VS2 (space group P63mc) by r2SCAN+rVV10 -> net spin moment 0.33 Bohr magnetons per atom
AlB2-type CrB2 (space group P6/mmm), +0.75% shear strain between [1-100] and [11-20] by MS-B86bl -> net spin moment 0.65 Bohr magnetons per atom
Cu1 Fe2 V1 (space group #119), lattice parameters set to VCuPd2 values by PBEsol (remark: doubtful) -> net spin moment 0.72 Bohr magnetons per atom
Au1 Bi3 Fe1 (space group #11) by PBEsol+SOC -> net spin moment 0.40 Bohr magnetons per atom